## Tm6Fe2Al (Immm)
r2SCAN meta-GGA results
V/N: 23.9 Å^3/atom

## CuSc2Se4 (Fd-3m)
r2SCAN meta-GGA results
V/N: 23.0 Å^3/atom

## Cu13Ag7 (P1)
r2SCAN meta-GGA results
V/N: 13.6 Å^3/atom

## CuNbTe2 (P21/m)
r2SCAN meta-GGA results
V/N: 22.7 Å^3/atom